Simulation summary

crystal, symmetry, theory, ⟨dNN⟩ for Nb [angstrom]
Nb2O5 (niobia), #11, HSE06+D3, 1.735